DFT results

## ordered Zr1.5Ti1.5Te2 [No. 38]
PET-OMAD-S (machine-learned potential) results
remark: doubtful: it includes the strain energy of another functional's geometry
mixing enthalpy with respect to I4/mmm Zr3Te2 and I4/mmm Ti3Te2: 39.60 meV per atom